crystal & case & functional & remark & result \\
\hline
model SiOCH: methylated a-SiO2, 2.8 Si-CH3 nm⁻², 1.4 OH nm⁻² & full inhibitor layer of phenol (bound by phenol → C6H5O* + H*, opening a bond of the surface), in-plane cell area 1.45 nm², areal density of 3.4 molecules/nm² & rev-vdW-DF2//r2SCAN+rVV10 & r2SCAN+rVV10 missed its lab check on layers' densities and losses; one patch of a glass that a learned potential made; the slab may have a lower form; this layer may not form & mean reaction energy per molecule -0.75 eV \\
Cu (111), bare & full inhibitor layer of hexafluoroacetylacetone (enol) (bound by Hhfac → C5HO2F6* + ½ H2), in-plane cell area 1.48 nm², areal density of 2.7 molecules/nm² & rev-vdW-DF2//r2SCAN+rVV10 & r2SCAN+rVV10 missed its lab check on layers' densities and losses & mean reaction energy per molecule -0.42 eV; reaction energy of putting back the most weakly held molecule -0.41 eV \\